DFT results

## BaZn3Ga (space group I4mm), (100) surface, 4.5 Å film
GGA-PBEsol results
surface energy: 0.86 J/m²

## MgPt2Zn2Ga2(11-20) slab (space group R-3m), 4.3 Å thick film
GGA-PBEsol results
surface energy: 1.09 J/m²

## V2Pd2C(10-11) slab (space group R-3m), 9.8 Å thick film
HSE results
remark: doubtful: it includes the strain energy of another functional's geometry
surface energy: 1.93 J/m²

## CoPt(001) slab (space group P4/nmm), 14.4 Å thick film
r²SCAN results
surface energy: 1.84 J/m²